DFT results

We ran r2SCAN meta-GGA on IrHoF7 in P21 and found that its magnitude of the Ir spin magnetic moment with spin-orbit coupling, excluding 4f moments is 0.30 μ_B and its net spin magnetic moment with spin-orbit coupling, excluding 4f moments is 0.61 μB per formula unit.

We ran r2SCAN meta-GGA on PuSm3Pm2N6 in C2/m and found that its magnitude of the Pu spin magnetic moment with spin-orbit coupling, excluding 4f moments is 3.85 μ_B and its net spin magnetic moment with spin-orbit coupling, excluding 4f moments is 4.25 μB per formula unit.

We ran r2SCAN meta-GGA on BaTmPuO6 in P-31c and found that its magnitude of the Pu spin magnetic moment with spin-orbit coupling, excluding 4f moments is 1.08 μ_B and its net spin magnetic moment with spin-orbit coupling, excluding 4f moments is 0.95 μB per formula unit.

We ran r2SCAN meta-GGA on Mn3Sm2Sb4S12 in P-1 and found that its magnitude of the Mn spin magnetic moment with spin-orbit coupling, excluding 4f moments is 4.24 μ_B and its net spin magnetic moment with spin-orbit coupling, excluding 4f moments is 0.06 μB per formula unit.

We ran r2SCAN meta-GGA on Tm2NpN4 in Pbam and found that its magnitude of the Np spin magnetic moment with spin-orbit coupling, excluding 4f moments is 0.96 μ_B.

When AuNi4Er in F-43m is calculated with r2SCAN meta-GGA, the magnitude of the Ni spin magnetic moment with spin-orbit coupling, excluding 4f moments is 0.34 μ_B and the net spin magnetic moment with spin-orbit coupling, excluding 4f moments is 1.11 μB per formula unit.

We ran r2SCAN+rVV10 on Rb4Sm3PuS8 in R-3m and found that its magnitude of the Pu spin magnetic moment with spin-orbit coupling, excluding 4f moments is 4.56 μ_B and its net spin magnetic moment with spin-orbit coupling, excluding 4f moments is 4.85 μB per formula unit.

When NpPrO4 in R-3m is calculated with r2SCAN meta-GGA, the magnitude of the Np spin magnetic moment with spin-orbit coupling, excluding 4f moments is 1.74 μ_B and the net spin magnetic moment with spin-orbit coupling, excluding 4f moments is 1.89 μB per formula unit.

We ran r2SCAN+rVV10 on Rb2Er2PaS6 in C2/m and found that its magnitude of the Pa spin magnetic moment with spin-orbit coupling, excluding 4f moments is 0.88 μ_B and its net spin magnetic moment with spin-orbit coupling, excluding 4f moments is 0.95 μB per formula unit.

When Pr5Sn3 in I4/mcm is calculated with r2SCAN meta-GGA, the magnitude of the Pr spin magnetic moment with spin-orbit coupling, excluding 4f moments is 0.33 μ_B and the net spin magnetic moment with spin-orbit coupling, excluding 4f moments is 3.47 μB per formula unit.

We ran r2SCAN+rVV10 on PaPr2Rb2Se6 in C2/m and found that its magnitude of the Pa spin magnetic moment with spin-orbit coupling, excluding 4f moments is 0.93 μ_B and its net spin magnetic moment with spin-orbit coupling, excluding 4f moments is 0.95 μB per formula unit.

We ran r2SCAN meta-GGA on IrPr3O7 in Cmcm and found that its magnitude of the Ir spin magnetic moment with spin-orbit coupling, excluding 4f moments is 0.75 μ_B.